Computed values

Q: What does GGA-PBEsol give for Ag8CuIn5 in P3m1?
A: The formation enthalpy is 0.08 eV atom⁻¹.

Task: estimate the GGA-PBEsol result for MgTa2Se2S2 in Pnnm.
Answer: bulk modulus K 85 GPa

Task: estimate the r2SCAN+rVV10 result for the point defect Mg_Au in KAuSe in Cmcm (1 in 8) (remark: doubtful: a missing or small moment may come from starting with too little spin, or none).
Answer: ΔE_sub -0.08 eV

Task: estimate the HSE03 result for the neutral point defect Va_Pd (site 4 of 5) in VCrPd14 in P4/mmm (32-atom cell) (remark: doubtful).
Answer: cell spin magnetic moment 6.046 Bohr magnetons

Q: What does vdW-DF-C09 give for the neutral point defect Va_Zr in Sc3ZrSn2 in P-4m2 (24-atom cell)?
A: The DOS within ~0.4 eV of EF is 1.032 states/eV per atom.

Task: estimate the HSEsol result for TiSnPtS6 in Cm (remark: doubtful).
Answer: electron effective mass m* 0.70 m_0

Q: What does N12-SX give for a sheet of Mo2SSe2Te (remark: doubtful)?
A: The valence band maximum below the vacuum level is 5.58 eV.

Q: What does HSEsol give for the neutral point defect O_i in Sn2S3Te in P1 (24-atom cell)?
A: The DOS within ~0.4 eV of EF is 0.102 states/eV per atom.

Task: estimate the r²SCAN result for a neutral N vacancy in Mn7InN2 in P4/mmm (40-atom cell).
Answer: DOS within ~0.4 eV of EF 0.532 states/eV per atom, DOS spin polarization near EF -46.67 %, cell spin magnetic moment 96.12 Bohr magnetons and largest single-site spin moment (m_max) 3.807 Bohr magnetons

Q: What does HISS give for the point defect Sb_Te (6-fold site) in La2Te3MoO12 in Pnma (1 in 12) (remark: doubtful: differences from other cells or methods may come from unequal k-meshes, smearings or other settings)?
A: The largest single-site spin moment (m_max) is 0.157 Bohr magnetons.

Q: What does r²SCAN give for YCu4Ga6 in P-6m2?
A: The DOS within ~0.4 eV of EF is 0.300 states/eV per atom.

Q: What does SevenNet-0 (machine-learned potential) give for Ga3AlAs4 in P3m1?
A: The volume is 23.8 Å3/atom.